We ran r2SCAN on the Si_In–N_P pair in InP (in the q = +1 charge state) and found that its avg. Bader charge (3 P sites, 2.8 Å from defect center) is -1.01 e, its avg. Bader charge (3 In sites, 2.9 Å from defect center) is 0.94 e, its avg. Bader charge (6 P sites, 4.3 Å from defect center) is -0.82 e, its avg. Bader charge (2 In sites, 4.3 Å from defect center) is 0.82 e and its avg. Bader charge (2 In sites, 5.1 Å from defect center) is 0.83 e.